## a-Ga₂O₃, O atom (bonded to 2 Ga; to 3 Ga without the defect; 1.92 Å from the defect) at interstitial H (charge +1; as a hydroxyl; nearest metals Ga at 2.4 Å, Ga at 2.5 Å, Ga at 2.7 Å, Ga at 3.1 Å and Ga at 3.3 Å)
LAK on r2SCAN geometries results
remark: such values missed their lab check; a learned potential made the glass; includes a lasting rearrangement of the glass
¹⁷O C_Q: 5.26 MHz

## amorphous In-Ga-Zn-O (In:Ga:Zn = 2:1:3), O atom (bonded to 1 In and 2 Ga; to 2 In and 2 Ga without the defect; 3.28 Å from the defect) at an O vacancy holding one H (charge -1; as H on metal; the missing O was bonded to 2 In, 1 Ga and 1 Zn; nearest metals In at 2.1 Å, Zn at 2.1 Å, Ga at 2.1 Å, In at 2.2 Å and Zn at 3.3 Å)
HSE06 on r2SCAN geometries results
remark: such values missed their lab check; a learned potential made the glass; metals trap two of the electrons, and in HSE06 such forms are almost never as stable as charge +1; includes a lasting rearrangement of the glass; the sign means little, as η is near 1
¹⁷O C_Q: -3.16 MHz

## amorphous ternary oxide containing indium and gallium in a mole ratio of 1 to 5, O atom (bonded to 1 In and 2 Ga; 3.21 Å from the defect) at an O vacancy holding one H (charge -1; as H on metal; the missing O was bonded to 1 In and 2 Ga; nearest metals Ga at 1.9 Å, In at 2.0 Å, Ga at 2.4 Å, Ga at 3.4 Å and Ga at 3.6 Å)
r²SCAN results
remark: such values missed their lab check; a learned potential made the glass; metals trap two of the electrons, and in HSE06 such forms are almost never as stable as charge +1
¹⁷O C_Q: 5.61 MHz
η_Q: 0.14

## amorphous In-Ga-Zn-O (In:Ga:Zn = 1:3:2), O atom (bonded to 1 In and 2 Ga; 3.95 Å from the defect) at interstitial H (charge +1; as a hydroxyl; nearest metals Ga at 2.5 Å, Ga at 2.6 Å, In at 2.9 Å, In at 3.3 Å and Zn at 3.5 Å)
HSE06 on r2SCAN geometries results
remark: such values missed their lab check; a learned potential made the glass
¹⁷O C_Q: 5.36 MHz

## amorphous In-Ga-Zn-O (In:Ga:Zn = 10:1:1), O atom (bonded to 4 In at 2.22 to 2.29 Å), melt-quench model no. 3, without defects
LAK on r2SCAN geometries results
remark: such values missed their lab check; a learned potential made the glass
¹⁷O C_Q: -2.60 MHz

## amorphous In-Ga-Zn-O (In:Ga:Zn = 3:1:2), O atom (bonded to 3 Ga at 1.87 to 1.89 Å), melt-quench model no. 7, without defects
r²SCAN results
remark: such values missed their lab check; a learned potential made the glass
¹⁷O C_Q: 5.31 MHz
η_Q: 0.18

## a-InGaZnO₄, O atom (of a hydroxyl; neighbours Ga at 1.96 Å (which has 5 O), Zn at 2.15 Å (5 O), In at 2.63 Å (4 O); H at 0.965 Å; 0.97 Å from the defect) at interstitial H (charge -1; as a hydroxyl; nearest metals Ga at 2.5 Å, Zn at 2.7 Å, In at 3.0 Å, In at 3.2 Å and Zn at 3.6 Å)
HSE06 on r2SCAN geometries results
remark: such values missed their lab check; a learned potential made the glass; metals trap two of the electrons, and in HSE06 such forms are almost never as stable as charge +1; includes a lasting rearrangement of the glass
¹⁷O C_Q: -7.53 MHz
η_Q: 0.61

## amorphous ternary oxide containing indium and zinc in a mole ratio of 1 to 1, O atom (bonded to 1 In and 2 Zn; 3.06 Å from the defect) at an O vacancy holding one H (charge -1; as H on metal; the missing O was bonded to 1 In and 3 Zn; nearest metals Zn at 1.8 Å, Zn at 2.1 Å, In at 2.2 Å, Zn at 2.4 Å and Zn at 3.3 Å)
r²SCAN results
remark: such values missed their lab check; a learned potential made the glass; it may ionize in a larger cell; metals trap two of the electrons, and in HSE06 such forms are almost never as stable as charge +1
¹⁷O C_Q: 4.76 MHz
η_Q: 0.70

## amorphous In-Ga-Zn-O (In:Ga:Zn = 3:1:1), O atom (bonded to 3 In; 2.88 Å from the defect) at interstitial H (charge +1; as a hydroxyl; nearest metals Zn at 2.4 Å, In at 2.6 Å, Ga at 2.7 Å, In at 3.1 Å and In at 3.1 Å)
HSE06 on r2SCAN geometries results
remark: such values missed their lab check; a learned potential made the glass
¹⁷O C_Q: 5.12 MHz

## amorphous In-Ga-Zn-O (In:Ga:Zn = 1:2:1), O atom (bonded to 1 Ga and 2 Zn at 1.84 to 1.95 Å), melt-quench model no. 1, without defects
r²SCAN results
remark: such values missed their lab check; a learned potential made the glass
¹⁷O C_Q: 5.72 MHz
η_Q: 0.35

## amorphous In-Ga-Zn-O (In:Ga:Zn = 1:1:2), O atom (bonded to 1 In and 3 Zn; 2.74 Å from the defect) at interstitial H (charge +1; as a hydroxyl; nearest metals Zn at 2.5 Å, Zn at 2.6 Å, Zn at 2.6 Å, Zn at 2.9 Å and Zn at 3.0 Å)
HSE06 on r2SCAN geometries results
remark: such values missed their lab check; a learned potential made the glass; includes a lasting rearrangement of the glass
¹⁷O C_Q: 2.05 MHz

## amorphous In-Ga-Zn-O (In:Ga:Zn = 2:1:1), O atom (bonded to 1 In, 1 Ga and 1 Zn; 2.60 Å from the defect) at interstitial H (charge +1; as a hydroxyl; nearest metals Ga at 2.4 Å, In at 2.7 Å, In at 2.8 Å, Ga at 2.9 Å and Zn at 3.0 Å)
HSE06 on r2SCAN geometries results
remark: such values missed their lab check; a learned potential made the glass
¹⁷O C_Q: 5.96 MHz